Calculated properties

bare WC(0001), ending in W, recoil ejection of C from the surface, kick along the outward normal to the C atom, which has 6 C-W bonds to the surface and lies 1.35 Å below the highest atom, 0.88 nm² cell at 0 K, one trajectory after a recoil of 12.58 eV by r2SCAN molecular dynamics => gain in potential energy (at 3.9 fs) 2.42 eV, gain in potential energy (at 8.64 fs) 6.69 eV, gain in potential energy (at 13.6 fs) 6.62 eV, gain in potential energy (at 18.96 fs) 3.05 eV, gain in potential energy (at 22.82 fs) 2.71 eV, gain in potential energy (at 27.75 fs) 5.17 eV
gaseous RhO2, name: rhodium dioxide by CCSD(T)//ωB97X-D3(BJ) (remark: not checked against measurements; spin-contaminated) => anion vertical detachment energy 3.03 eV
zinc-blende GeSi, rhodium on the silicon site by DD-RSH-CAM => highest stable charge 1 e, lowest stable charge -1 e
amorphous TiO2 (4.1 OH per nm²) that has undergone O-H* + MoO2Cl2 → O-MoO2Cl* + HCl, H2 adsorbed, 1.46 nm² cell by ωB97M-V//r2SCAN+rVV10 (remark: not checked against measurements; one patch of a glass that a learned potential made; the precursor's own reaction is doubtful) => molecular adsorption energy (negative if bound) -0.05 eV
monoclinic HfZrO4 [Pc], manganese diffusing interstitially, an ordered alloy, path: the lowest for long-range travel along one line, charge +3 by PBEsol (remark: a rival form or path lies close; not checked against measurements) => migration volume (positive if pressure raises the barrier) 6.1 Å³
amorphous indium gallium zinc oxide with an atomic ratio of In:Ga:Zn = 2:1:1, In atom (with a share of the trapped electrons; neighbours O at 2.17, 2.21, 2.25 and 2.26 Å; nearest metal Ga at 2.75 Å; 1.69 Å from the defect) at an O vacancy (charge 0; the missing O was bonded to 1 In, 1 Ga and 1 Zn; nearest metals Ga at 1.5 Å, In at 1.7 Å, Zn at 2.0 Å, Ga at 3.1 Å and Zn at 3.5 Å) by r2SCAN (remark: a learned potential made the glass) => gain of s electrons in the atom's sphere (relative to the same atom without the defect) 0.11
reaction PbOCl(g) → PbCl(g) + O(g) by PBE0-D3(BJ)//ωB97X-D3(BJ) (remark: not checked against measurements) => bond dissociation energy at 0 K 2.64 eV
clean TiN(100), reaction [C6H6N]* + RuCp2 → C5H5* + [C6H6N]Ru(C5H5) (RuCp2 = bis(cyclopentadienyl)ruthenium) at a full inhibitor layer of aniline (bound by aniline → C6H6N* + ½ H2; 4.5 per nm²), 1.78 nm² cell, gas at 10 Pa by transition-state theory on rev-vdW-DF2//r2SCAN+rVV10 (remark: not checked against measurements; from a constrained structure, not a true saddle; its electronic state is in doubt; the final products' energy is unknown; with estimated vibrations) => log10 of the net rate per site in s⁻¹, ignoring competing reactions (150 °C) -54.4, log10 of the net rate per site in s⁻¹, ignoring competing reactions (250 °C) -44.0, log10 of the net rate per site in s⁻¹, ignoring competing reactions (350 °C) -36.8
tetragonal (P42/nmc) ZrO2 doped with 12.5 at.% Ge (cation basis), stress-free, one quasi-random Zr28Ge4O64 cell by r2SCAN (remark: the same calculation in r2SCAN+rVV10 missed its lab check; the tetragonal cell is distorted, and is tetragonal only on average) => mean static permittivity (at fixed strain) 39.0, lowest principal static permittivity (at fixed strain) 19.0, middle principal static permittivity (at fixed strain) 42.1, highest principal static permittivity (at fixed strain) 55.7
amorphous In-Ga-Zn oxide (In:Ga:Zn = 3:1:2), O atom (bonded to 2 In and 1 Ga at 1.90 to 2.20 Å), defect-free, quenched sample 6 by HSE06 on r2SCAN geometries (remark: such values missed their lab check; a learned potential made the glass) => quadrupole coupling C_Q of ¹⁷O -4.30 MHz
α-GaN, copper interstitial defect, charge +1, no free-carrier scattering, 1e20 defects/cm³, averaged over directions by PBEsol (partly with r2SCAN force constants) + T-matrix and Boltzmann transport (remark: the same calculation in r2SCAN missed its lab check on dopants that give free carriers; the defect's scattering is probably a little low) => lattice thermal conductivity at 300 K (free paths limited by boundaries to 20 nm) 14.8 W/(m K), lattice thermal conductivity at 300 K (free paths limited by boundaries to 100 nm) 30.4 W/(m K), lattice thermal conductivity at 300 K (free paths limited by boundaries to 1000 nm) 56.1 W/(m K)
Ru(EtCp)2 adsorbed on Ru(10-11) by rev-vdW-DF2 (remark: this method missed its lab check on binding energies) => harmonic free energy of adsorption at 10 Pa (200 °C) -0.38 eV, harmonic free energy of adsorption at 10 Pa (300 °C) -0.09 eV, harmonic free energy of adsorption at 10 Pa (400 °C) 0.19 eV